Computed values

Compound; Symmetry; System; Method; Remark; Result
tetragonal sodium gallate; I-42d; -2% (100) biaxial strain; DFT-PBEsol; -; "lowest optical phonon frequency at Γ (imaginary shown as negative) 148.3 1/cm; mean high-frequency relative permittivity 3.207; polarization-averaged long-wavelength refractive index 1.791"
tetragonal ordered CuS0.5Te0.5; P-4m2; +1.6% (100) biaxial strain; r²SCAN-L; -; cell volume per atom 21.2 Å^3/atom
tetragonal Hf-Ag compound HfAg5; P4/mmm; -; vdW-DF3-opt1; -; electronic density of states near the Fermi level (within about 0.2 eV) 0.524 states/eV per atom
orthorhombic barium orthoplumbate; Pbam; -; HSE12; -; calculated direct gap Eg,dir 3.366 eV
cubic Ba2ZnSbO6; Fm-3m; -; SevenNet-0 (machine-learned potential); -; cell volume per atom 14.3 Å^3/atom
trigonal ordered Ti0.5Zr0.5Se2; P-3m1; -; HSE06+D3(BJ); without LO-TO splitting; highest Γ-point phonon frequency 318 1/cm
rhombohedral TiMo2Si2C5; R3m; +2% (0001) biaxial strain; optPBE-vdW; -; cell volume per atom 12.3 Å^3/atom
orthorhombic TaGe (tantalum germanide); Cmmm; -; DFT-HSE06; -; calculated band gap 0.00 eV
monoclinic Hf-Zr-Ir-Pt compound HfZr2Ir6Pt3; C2/m; -; rev-vdW-DF2; doubtful: it includes the strain energy of another functional's geometry; formation enthalpy -0.88 eV atom⁻¹
Y2RuTe; R-3m; -; DFT-r2SCAN; -; lowest optical phonon frequency at Γ (imaginary shown as negative) 88.12 1/cm
tetragonal Ge3Si11; I-4m2; constrained to the Sn3Si11 lattice; GW (G₀W₀@r²SCAN); -; calculated direct gap Eg,dir 1.228 eV
HfGe2; Fddd; -; r²SCAN+SOC; -; formation enthalpy -0.43 eV atom⁻¹
Ba4BiAsO8; Cmmm; +1.5% uniaxial strain along [100], other dimensions held; DFT-r2SCAN; -; "strain energy 1.923 meV atom⁻¹; uniaxial tensile stress (negative in compression) 2.419 GPa"
rhombohedral ordered Ga0.5Al0.5N; R-3m; +1.6% uniaxial deformation along [11-20]; PET-OMat-S (machine-learned potential); -; "strain energy 2.777 meV atom⁻¹; uniaxial tensile stress (negative in compression) 5.986 GPa"
tetragonal Sc-Zr-Cu compound ScZrCu2; P4mm; -; DFT-PBEsol; -; lowest optical phonon frequency at Γ (imaginary shown as negative) 134.9 1/cm
monoclinic CsRb2Ir3S6 (cesium rubidium iridium sulfide); Cm; +2% biaxial (001) strain at constant perpendicular cell length; DFT-PBEsol; -; calculated direct gap Eg,dir 1.363 eV
tetragonal Ti-Pd-Al compound Ti2PdAl8; P4/mmm; -; DFT-r2SCAN; -; electronic density of states near the Fermi level (within about 0.4 eV) 0.451 states/eV per atom
monoclinic ordered SrNiRuSi1.5Ge0.5; C2; -; r²SCAN-L; -; electronic density of states near the Fermi level (within about 0.2 eV) 0.379 states/eV per atom
B2 MnPd; Pm-3m; +2.4% biaxial (001) strain at constant perpendicular cell length; rev-vdW-DF2; "not the ground state; doubtful"; average vF 4.994 10⁵ m/s
orthorhombic InB4N5; Imm2; at a pressure of 1.5 GPa; PET-OMat-S (machine-learned potential); -; cell volume per atom 7.4 Å^3/atom
Sc3In3Ga2N8; P2/m; +2.4% biaxial strain in the (010) plane; rev-vdW-DF2; -; calculated band gap 0.97 eV
orthorhombic Ta-W-Ru compound TaWRu4; Cmmm; -; PET-OMat-S (machine-learned potential); without LO-TO splitting; highest Γ-point phonon frequency 256 1/cm
orthorhombic YAuC2 (yttrium gold carbide); Amm2; constrained to the YRhC2 lattice; DFT-r2SCAN; -; "electronic density of states near the Fermi level (within about 0.2 eV) 0.222 states/eV per atom; average vF 5.534 10⁵ m/s; free-carrier plasma energy averaged over all directions 3.978 eV; ρ0λ averaged over transport directions 19.66 10⁻¹⁶ Ω m²"
tetragonal Sc3S4 (scandium sulfide); I4/mmm; -; DFT-HSE06; -; "elastic constant C33 200.7 GPa; elastic constant C44 46.99 GPa; VRH Poisson's ratio 0.224; longitudinal sound speed in the polycrystalline material 7.295 km/s; polycrystalline transverse sound velocity 4.351 km/s; ΘD (elastic) 532.5 K"